Simulation summary

HSE06 run on Nb2Ni2GeSi (P4mm) finished: DOS near EF (about ±0.4 eV) = 0.551 states/eV per atom
HSE06 run on YB6 (#221), lead substitutional on yttrium (Pb_Y), on 1 of 8 sublattice sites finished: substitution energy = 4.35 eV
vdW-DF3-opt1 run on hexagonal YH3O3 (0001) (#176), 3.5 Å thin film finished: conduction band minimum below the vacuum level = 1.72 eV
r2SCAN run on Ge3Si (Pmc21), Al substituting for Ge (site 3 of 3), 1 in 24 finished: lattice parameter a = 3.942 Å, lattice parameter b = 6.844 Å, lattice parameter c = 6.550 Å, average of the 4 shortest interatomic distances from the doping site = 2.442 Å, atomic volume change ΔΩ/Ω0 = 0.357 %
BEEF-vdW run on TiSi3TaC5 (P3m1), W substituting for Ta, 1 in 4 finished: DOS near EF (about ±0.4 eV) = 0.188 states/eV per atom
PBEsol run on Ta3Nb2W5 (110) (#10), 4.7 Å thin film finished: DOS near EF (about ±0.2 eV) = 0.991 states/eV per atom
LDA run on MgScZr2 (Pmm2), (110) surface, 5.1 Å film (remark: doubtful: it includes the strain energy of another functional's geometry) finished: surface energy per unit area = 1.32 J/m^2
MACE-MPA-0 (machine-learned potential) run on HfNb2Ti3C6 (#12), boron substitutional on carbon (B_C) (site 2 of 2), on 1 of 18 sublattice sites finished: substitution energy = 0.73 eV
r2SCAN+rVV10 run on NbCrS5 (P21/m), sheet, 1 layer finished: electron work function = 5.20 eV
r2SCAN run on Au4Ag3Bi (#51), neutral antisite gold on the silver sublattice (Au_Ag) (site 3 of 3), periodic cell with 32 atoms (remark: doubtful) finished: DOS near EF (about ±0.4 eV) = 0.257 states/eV per atom
AM05 run on Ta2O5 (C2/m) (remark: doubtful: it relaxed to a cell whose proportions differ from the given one's by over 8%) finished: bulk modulus B0 = 77 GPa
HSE06 run on La3ZnIn2 (10-10) (#164), 4.7 Å thin film (remark: doubtful: it includes the strain energy of another functional's geometry) finished: surface energy per unit area = 0.88 J/m^2
r2SCAN+SOC run on Mg2CdZnTe4 (11-20) (#160), 9.0 Å thin film (remark: doubtful: it includes the strain energy of another functional's geometry) finished: surface energy per unit area = 0.31 J/m^2
r2SCAN run on ScCo2ZnGe2 (11-20) (#164), 5.9 Å thin film finished: DOS near EF (about ±0.2 eV) = 0.764 states/eV per atom
r2SCAN run on AlGeP (11-20) (#156), 9.8 Å thin film finished: surface energy per unit area = 1.08 J/m^2
PBEsol run on Sr2ScAg4Ge3 (P-4m2) finished: cell volume per atom = 21.6 Å^3/atom